Calculated properties

DFT (r2SCAN) gives Ti6N [P-31m] (+1% biaxial strain in the (0001) plane) a mean atomic volume of 15.6 Å³ per atom.
DFT (r2SCAN) predicts that BaLaNi₂As₂ [P3̄m1] has a density of electronic states g(E) within roughly 0.2 eV on either side of the Fermi level of 0.399 states/eV per atom.